Computed values

1. hexagonal CrCoGe (P6$_3$/mmc): WC magnetic moment per atom 0.70 μ_B/atom
2. hexagonal ZnCoPd$_6$ (P$\bar{6}$m2), superlattice with a 1 + 1 repeat: HSE06 magnetic moment per atom 0.42 μ_B/atom
3. Ti2Co3Ir3 (R-3m), 2 + 2 superlattice: r2SCAN magnetic moment per atom 0.59 μ_B/atom
4. rhombohedral Sc$_4$Os$_3$Ru$_3$Co$_2$ (R$\bar{3}$m), superlattice with a 1 + 1 repeat: optB88-vdW magnetic moment per atom 0.08 μ_B/atom
5. orthorhombic NbIrCo$_2$ (Ama2): BEEF-vdW magnetic moment per atom 0.16 μ_B/atom
6. orthorhombic FeCoC (P2$_1$2$_1$2), superlattice with a 2 + 2 repeat: PBEsol magnetic moment per atom 0.53 μ_B/atom
7. GdInAl2 (P4/mmm): r2SCAN magnetic moment per atom 1.77 μ_B/atom
8. Co2GaGe (Fm-3m): r2SCAN magnetic moment per atom 0.35 μ_B/atom
9. tetragonal W$_8$CoNi (P4/m), superlattice with a 1 + 1 repeat: optPBE-vdW magnetic moment per atom 0.16 μ_B/atom
10. MgMnW₂O₈ (P2, #3), 1/1 SL: HISS (remark: not the ground state) magnetic moment per atom 0.42 μ_B/atom
11. tetragonal Pt$_4$CoNi (P4/nmm): OFR2 magnetic moment per atom 0.69 μ_B/atom
12. tetragonal Mn$_2$AlGa (P4/mmm): PBEsol magnetic moment per atom 1.17 μ_B/atom